Hf10Pt3B17 in Cmcm, #63 / r2SCAN meta-GGA / enthalpy of formation -1.06 eV per atom
In6Zr9N13 in R3m, #160 / r2SCAN meta-GGA / enthalpy of formation -1.32 eV per atom
Cd8Be3O11 in Cc, #9 / r2SCAN meta-GGA / enthalpy of formation -1.62 eV per atom
NaCu3Zn2Sn2Se8 in P-4, #81 / r²SCAN+rVV10 / enthalpy of formation -0.54 eV per atom